Simulation summary

[BLYP] CsAgCdS2 (space group I-4m2): min. optical phonon freq. at Γ (imag. as negative) = 37.24 cm⁻¹